Simulation summary

Calculations on TaNi<sub>5</sub> [No. 65] with EAM (force field) yield a lowest ω<sub>opt</sub>(Γ) (< 0 if imaginary) of 138.6 1/cm.

With WC, we obtain for SrZn [No. 62] (remark: doubtful: it includes the strain energy of another functional's geometry) a formation enthalpy of -0.17 eV/atom.

With r2SCAN meta-GGA, we obtain for the (001) surface of VSnS4 [P21/c] (6.2 Å film) an ionization potential of 5.54 eV.

Calculations on Y2Pd5SiGe [P4mm] with MACE-MPA-0 (machine-learned potential) yield a formation enthalpy of -0.90 eV/atom.

With r2SCAN meta-GGA, we obtain for V<sub>Al</sub><sup>0</sup> (next to 8 Al, 3 Nb and 1 W) in NbWAl<sub>6</sub> [No. 12] (24-atom simulation cell, with respect to the elemental phases) a formation energy E<sub>f</sub> of 1.49 eV.

Calculations on V<sub>Ba</sub><sup>0</sup> in BaSrMg<sub>2</sub>Si<sub>2</sub> [No. 99] (24-atom simulation cell, with respect to the elemental phases) with PET-OMat-S (machine-learned potential) yield a formation energy E<sub>f</sub> of 2.20 eV.

With r2SCAN meta-GGA, we obtain for Fe<sub>Ga</sub><sup>0</sup> (site 2 of 3) in YFe<sub>6</sub>Ga<sub>6</sub> [No. 71] (calculated in a cell of 26 atoms) an electronic density of states near the Fermi level (within about 0.4 eV) of 0.533 states/eV per atom, a spin polarization near the Fermi level of -13.29 %, a net spin magnetic moment per cell of 29.18 μB and a highest spin moment of any atom of 3.118 μB.

Calculations on the (11-20) surface of La2SbSe [R-3m] (6.6 Å film) with HSE06 hybrid DFT yield an electronic density of states near the Fermi level (within about 0.2 eV) of 0.331 states/eV per atom.

Calculations on K2OsBr6 [C2/m] with TM yield an electronic density of states near the Fermi level (within about 0.2 eV) of 0.585 states/eV per atom, a spin polarization near the Fermi level of -99.99 % and a highest spin moment of any atom of 1.467 μB.

Calculations on the (100) surface of LaAuAgGe<sub>2</sub> [No. 119] (4.4 Å thick layer) with r2SCAN meta-GGA yield an electronic density of states near the Fermi level (within about 0.2 eV) of 0.372 states/eV per atom.

When KF (Fm-3m) is measured, the ionisation energy is 10.44 eV (photoelectric threshold). With HSE06 hybrid DFT, we obtain for the (110) surface of B2 potassium fluoride (11.2 Å thick layer) an ionization potential of 6.83 eV.

Calculations on WRh<sub>8</sub> [No. 139] with r2SCAN meta-GGA yield a unit-cell edge length a of 8.101 Å, a c of 3.814 Å, a volumetric mass density of 13.36 g/cm3, a mean nearest-neighbor separation of 2.659 Å and a mean bond length at the Rh site for 12-fold coordination of 2.703 Å.

Calculations on V<sub>Al</sub><sup>0</sup> in MgIrCuAl [No. 216] (calculated in a cell of 32 atoms) with r2SCAN meta-GGA (remark: doubtful) yield an electronic density of states near the Fermi level (within about 0.4 eV) of 0.301 states/eV per atom.

With HSE06 hybrid DFT, we obtain for the (001) surface of BaAgBiS3 [P21/m] (8.8 Å film) an ionization potential of 5.90 eV.

Calculations on Pb<sub>Mn</sub> in rock-salt manganese mononitride [No. 225] (site fraction 1/16) with DFT (PBEsol) (remark: not the ground state) yield an electronic density of states near the Fermi level (within about 0.4 eV) of 0.606 states/eV per atom, a spin polarization near the Fermi level of -5.28 % and a highest spin moment of any atom of 2.573 μB.

Calculations on Rh5PdSe8 [I-4m2] with r2SCAN meta-GGA yield an electronic density of states near the Fermi level (within about 0.4 eV) of 0.514 states/eV per atom.